Calculated properties

Compound & Symmetry & System & Method & Remark & Result \\
\hline
w-aluminum nitride & - & C-on-Al substitution, charge state -1, C relaxed off-center & PBEsol & - & d(C–N) for the 4th closest N atom among the neighbours of C and of its initial site 3.12 Å; C–N bond-stretching force constant (4th closest N atom among the neighbours of C and of its original site) -0.3 eV/Å² \\
CH* on Zn-precovered Ir(111), 15.5 Zn nm⁻² & - & 1.03 nm² surface supercell & r2SCAN+rVV10//rev-vdW-DF2 & the same calculation in rev-vdW-DF2 missed its lab check on clean surfaces & formation energy referenced to gas-phase CH$_{4}$ and H$_{2}$ 2.87 eV; change in adsorption energy relative to the clean surface (positive = weaker binding) 2.46 eV \\
amorphous ternary oxide containing indium and zinc in a mole ratio of 1 to 3 & - & O atom (bonded to 4 Zn; 3.61 Å from the defect) at interstitial H (charge +1; as a hydroxyl; nearest metals Zn at 2.5 Å, Zn at 2.5 Å, Zn at 2.6 Å, Zn at 2.6 Å and Zn at 2.6 Å) & HSE06 on r2SCAN geometries & such values missed their lab check; a learned potential made the glass; includes a lasting rearrangement of the glass & NQCC C_Q for ¹⁷O -2.14 MHz \\
CH$_{3}$CH$_{2}$CH$_{2}$ adsorbed on the Co (0001) facet & - & - & rev-vdW-DF2 & - & q$_{Bader}$(ads) -0.32 e; work-function difference between the surface with and without the adsorbate, one adsorbate per 0.85 nm² -0.90 eV; upper end of the adsorbate's harmonic vibrational spectrum 3015 cm^-1 \\
gas-phase reaction [RhCl(CO)2]2 → 2 RhCl(CO)2 & - & - & ωB97M(2)//PBE0-D3(BJ) & not checked against measurements & enthalpy change of dissociation at 298 K 263.0 kJ mol⁻¹ \\
SiOH adsorbed on the Mo (321) facet & - & - & optB88-vdW//rev-vdW-DF2 & the same calculation in rev-vdW-DF2 missed its lab check & formation energy referenced to gas-phase H$_{2}$O, SiH$_{4}$ and H$_{2}$ -2.51 eV \\
theta-Al$_{2}$O$_{3}$ (001) slab model (space group C2/m, 6 cation layers, no substrate) & - & bare slab, lateral cell dimensions optimized, areas based on the original cut, indices in the 11.8 × 2.9 × 5.6 Å basis & r2SCAN+rVV10 & not checked against measurements; the film left that phase as it relaxed, and what it became depends on the search & lower principal in-plane strain from the bulk's lattice (positive if tensile) -9.87 %; higher principal in-plane strain from the bulk's lattice (positive if tensile) -0.78 %; energy gained by relaxing the in-plane lattice 103.9 meV per cation \\
excess Mo atom in non-crystalline AlN & - & total cell charge +2, mean over cells of the lowest-energy site & r2SCAN & this method missed its lab check; a learned potential made the glass & NN distance around Mo 1.85 Å \\
substitutional Hf on the Rh site 0.8 Å below the Si-terminated (011) surface of MnP-type RhSi & - & axis convention b < a < c & rev-vdW-DF2 & this method missed its lab check on pure metals; metastable, as a structure with a displaced host atom lies lower & substitutional energy of Hf at the Rh site (μ_Hf and μ_Rh from the pure solids) 1.34 eV; solute segregation energy (zero at the corresponding site 3.3 Å deep, negative where this site is more stable) 0.25 eV \\
gaseous Ga(O2CH) & - & name: (formato)gallium & ωB97M-V//ωB97X-D3(BJ) & not checked against measurements & vertical ionization energy 9.58 eV; adiabatic ionization potential 9.36 eV; EA (adiabatic, to the rearranged anion) 0.05 eV; vertical detachment energy of the rearranged negative ion 0.63 eV \\
amorphous ternary oxide containing indium and gallium in a mole ratio of 1 to 2 & - & O atom (neighbours Ga at 1.84 Å (which has 3 O), Ga at 1.94 Å (5 O), Ga at 2.04 Å (5 O); 3.88 Å from the defect) at an O vacancy holding one H (charge 0; as H on metal; the missing O was bonded to 3 In and 1 Ga; nearest metals Ga at 1.8 Å, In at 2.2 Å, In at 2.4 Å, In at 2.8 Å and Ga at 3.0 Å) & HSE06 on r2SCAN geometries & a learned potential made the glass; this form is never the stable one in HSE06 & s-orbital spin population in the atom's PAW sphere 0.008 electrons; n$_{p}$↑ − n$_{p}$↓ within the atomic PAW sphere 0.079 electrons \\
zinc-blende SiGe & F-43m & interstitial B, an ordered alloy, charge 0, spin 1/2, about Cs symmetry & HSE06 & this charge is never the stable one & total boron spin population 0.01 electrons; total germanium spin population 0.69 electrons; total silicon spin population 0.30 electrons \\
polar Pca2₁ orthorhombic ZrO$_{2}$ & - & (001)-oriented layer strained biaxially by -1%, whole-crystal polarization flip where former spacer layers turn polar and former polar layers turn into spacers & LDA & not checked against measurements & ferroelectric switching barrier 40.1 meV per formula unit; spontaneous polarisation along c, taken as half the switched charge 59.2 μC cm⁻² \\
the reaction Si2H6* → SiH3SiH2* + H* on Ni-terminated δ-Ni2Si(100) (axes b < a < c) & - & - & rev-vdW-DF2 & not checked against measurements; a bond is so stretched that an adsorbate may be little more than its pieces & reaction energy for separately adsorbed reactants and products -0.13 eV \\
amorphous TiO$_{2}$ with 4.1 OH per square nanometre, following O-H* + MoO$_{2}$Cl$_{2}$ → O-MoO$_{2}$Cl* + HCl & - & reaction MoO2Cl* + H2 → MoHO2* + HCl, 1.46 nm² surface unit cell & HSE06-D3(BJ)//r2SCAN+rVV10 & not checked against measurements; one patch of a glass that a learned potential made; the precursor's own reaction is doubtful & surface reaction barrier starting from the adsorbed state 1.36 eV; transition-state energy relative to the separated reactants 1.29 eV; reaction energy with the products still adsorbed, referenced to the separated reactants 0.60 eV; ΔE$_{r}$ for non-interacting reactants going to non-interacting products 1.02 eV; E$_{des}$ of the gaseous product 0.42 eV \\
Cu self-diffusion along the coincidence interface of Cu(111) with bcc Ta(110) & - & heterointerface cell of 14:10 surface cells at 10.2°, Ta lattice strained to fit by 3.1% and -2.7% & r2SCAN & this method missed its lab check; an idealized interface & v_Cu migration energy, [$\bar{1}$01] direction 0.70 eV; v_Cu migration energy, [1$\bar{2}$1] direction 0.70 eV; Cu self-interstitial migration energy along [$\bar{1}$01] 0.62 eV; Cu self-interstitial migration energy along [1$\bar{2}$1] 0.62 eV \\
gaseous HfCpCl & - & name: chloro(cyclopentadienyl)hafnium & ωB97M-V//ωB97X-D3(BJ) & a ground state's spin is unsure; spin-contaminated & Hf 5d contribution to the orbital from which the electron is removed in vertical ionisation 49 %; Hf 6s contribution to the orbital from which the electron is removed in vertical ionisation 45 %; fraction of the vertically ionized orbital outside the occupied free-atom shells 4 %; r$_{rms}$ (ionized orbital, vertical ionization) 1.8 Å \\
Pt(111)/amorphous ZrO$_{2}$/Pt(111) stack & - & Zr atom (bonded to 7 O at 2.06 to 2.40 Å; 4.8 Å into the amorphous ZrO2 from the electrode's outer plane) in a stack & PBEsol ΔSCF on r2SCAN geometries & atoms' shifts narrowly missed their lab check; one small model of the interface; the shift's zero is unsure by a few tenths of an eV & core-level shift (CLS) of Zr 3d from its mean binding energy in amorphous ZrO$_{2}$ between 3 and 5.5 Å from the metal 0.11 eV; initial-state Zr 3d CLS relative to the average line 3 to 5.5 Å into the amorphous ZrO$_{2}$ from the metal 0.18 eV; total minus initial-state Zr 3d core-level shift (both relative to the mean line in amorphous ZrO$_{2}$ at 3 to 5.5 Å from the metal) -0.07 eV \\
amorphous ternary oxide containing indium and zinc in a mole ratio of 1 to 1 & - & In atom (bonded to 5 O; 3.75 Å from the defect) at interstitial H (charge +1; as a hydroxyl; nearest metals Zn at 2.3 Å, Zn at 2.5 Å, In at 2.7 Å, Zn at 2.7 Å and In at 2.9 Å) & r2SCAN & not checked against measurements; a learned potential made the glass; includes a lasting rearrangement of the glass; without the cell's charged background, about 0.2 eV higher per unit of positive charge; with the core hole its sign may differ & In 1s binding energy shift in the initial-state approximation, relative to the In mean in the pristine film 0.49 eV; initial-state ΔBE(In 1s) vs. the same atom without the defect 0.02 eV \\
L12 NbRu$_{3}$ & - & - & PBEsol & not checked against measurements & Drude plasma frequency squared, (ħω_p,D)² 64.9 eV² \\
dehydrated a-SiO$_{2}$ (strained, exposed Si sites, 1.4 free OH nm⁻²) & - & Si atom (in C3H7Cl2Si; bonded to C and 2 Cl, and to O of the surface) of reacted Si(nPr)Cl3 (split into C3H7Cl2Si (on O) and Cl (on Si)), coverage = 0.69/nm2 & r2SCAN+rVV10 & one small patch, and a learned potential made the glass; the surface is metastable, as it has a lower form; other products may be lower & bond distance R(Si–C) 1.84 Å; shortest Si–Cl bond 2.05 Å; max. Si-Cl bond distance 2.06 Å; d(Si–O_surf) 1.61 Å; height h above the top non-H atom of the adsorbate-free slab 0.5 Å \\
tetragonal lead titanate & - & Ta-on-Ti substitution, dopant-favourable growth limit, (Δμ_Ta, Δμ_Ti) = (-4.48, -4.66) eV with respect to the elements & r2SCAN with HSE06 band edges & not checked against measurements & charge-state +1 formation energy (E$_{F}$ at the VB maximum) -1.63 eV; charge-state 0 formation energy (E$_{F}$ at the VB maximum) 1.26 eV; defect formation energy E^f for a mid-gap Fermi level -0.11 eV \\
wurtzite beryllium oxide & P6$_{3}$mc & Zn-on-Be substitution, defect charge q = 0, n$_{def}$ = 1 × 10^20 cm^-3, orientation-averaged & r2SCAN + T-matrix and Boltzmann transport & this method missed its lab check & κ$_{L}$ (300 K, boundary MFP 20 nm) 44.7 W/m·K; κ$_{L}$ (300 K, boundary MFP 100 nm) 95.4 W/m·K; κ$_{L}$ (300 K, boundary MFP 1000 nm) 142 W/m·K \\
water-induced rupture of the Ge–Ge bond in the model SiGe cluster GeH(GeH$_{3}$)(SiH$_{3}$)-GeH$_{3}$ in aqueous medium & - & direct mechanism in pure water, no adduct, 3 extra explicit H2O & ωB97M-V/SMD//B3LYP-D4 & this method missed its lab check; a lower path may exist; ωB97M-V's barriers for Ge and SiGe are far above those from measured etch rates & Gibbs free energy barrier at 25 °C (largest rise from the reactants or any preceding minimum) 174.7 kJ mol⁻¹; log10 of the reaction rate per bond in 1/s from the Eyring equation for pure water at 25 °C -17.8 \\
polar orthorhombic (Pca21) ZrO2 with N on 3.12% of the anion sites and H on 3.12% of the anion sites & - & zero stress, Zr$_{32}$O$_{60}$N$_{2}$H$_{2}$ supercell, single domain, axis 1 ∥ long axis, axis 3 ∥ P (fluorite reference) & r2SCAN & not checked against measurements & e$_{33}$ -1.05 C m⁻²; e$_{31}$ -1.72 C m⁻²; e$_{32}$ -1.74 C m⁻²; e$_{15}$ -0.26 C m⁻²; e$_{24}$ 0.66 C m⁻² \\
the reaction C2H2* → 2 CH* on Rh(111) precovered with 6.0 CO per nm² & - & 1.01 nm² cell & harmonic transition-state theory on r2SCAN+rVV10//rev-vdW-DF2 & the same calculation in rev-vdW-DF2 missed its lab check on clean surfaces' barriers; any barrier to entering the layer is left out; the slab's lower magnetic state isn't used & log10 γ (reaction probability per gas-phase collision with the surface, no blocking by the layer, 300 °C) 0.0 \\
clean Ru(0001) compared with amorphous TiO$_{2}$ with an OH density of 4.1 nm⁻² & - & initial uptake of tricarbonyl(trimethylenemethane)ruthenium after the inhibitor butanal (100 Pa; a full layer wherever it stays), precursor supplied at 10 Pa & transition-state theory on optB88-vdW//r2SCAN+rVV10 (no better than guessing on published processes) & r2SCAN+rVV10 missed its lab check on sticking probabilities; first steps on ideal surfaces, not a film's selectivity; one patch of a glass that a learned potential made; this approach missed its lab check on selectivity; uptake on Ru(0001) may be too high; uptake on TiO2 is rough & log10[uptake rate on Ru(0001) / uptake rate on TiO$_{2}$] at 150 °C -2.5; log10[uptake rate on Ru(0001) / uptake rate on TiO$_{2}$] at 250 °C -1.9 \\
wurtzite AlN with Ca on 16.7% of the cation sites and Ti on 16.7% of the cation sites & - & (0001) film at -3% biaxial strain, one quasi-random Al32Ca8Ti8N48 cell, single domain & r2SCAN & the same calculation in r2SCAN+rVV10 missed its lab check & piezoelectric modulus d$_{33}$,f of a laterally clamped film along the surface normal 2.86 pm/V \\
gas-phase dissociative electron attachment e⁻ + SeH(OtBu) → SeH + OtBu⁻ & - & - & r2SCAN-D4//ωB97X-D3(BJ) & not checked against measurements & reaction threshold energy from thermochemistry at 0 K 0.35 eV \\
pair of neutral Mn and Ta atoms in vacuum & - & spin treatment: unrestricted, state: lowest found & scalar-relativistic r2SCAN & - & ⟨S²⟩ value at R = 0.7 Å 2.00; ⟨S²⟩ value at R = 0.8 Å 0.00; ⟨S²⟩ value at R = 0.9 Å 0.00; ⟨S²⟩ value at R = 1 Å 0.00; ⟨S²⟩ value at R = 1.1 Å 0.17; ⟨S²⟩ value at R = 1.2 Å 0.22 \\
reaction of aqueous HF with SiH$_{2}$(GeH$_{3}$)-H (a cluster model of SiGe) that breaks the Si-H bond & - & extra explicit waters: 3, etchant: 1 M, mechanism: associative & PBE0-D3(BJ)/SMD//B3LYP-D4 & this method missed its lab check & Gibbs free energy barrier at 25 °C (largest rise from the reactants or any preceding minimum) 76.7 kJ mol⁻¹; log10(k$_{Eyring}$/s⁻¹) per bond at 25 °C with 1 mol/L etchant -0.6 \\
Ru(0001) with 1.0 F per nm² on its terrace & - & etch step *RuO3 + *F → RuO3F(g) (the Ru is an adatom, and takes F from the terrace), 1.01 nm² cell & rev-vdW-DF2//r2SCAN+rVV10 & not checked against measurements; other bonds change too; the open-shell product is less sure & energy of reaction with the products at infinite separation 5.38 eV \\